HfZr3Si4Se4 [I4mm]; LDA (remark: doubtful: it includes the strain energy of another functional's geometry); ΔE_mix vs. P4/nmm ZrSiSe and P4/nmm HfSiSe: -0.272 meV atom⁻¹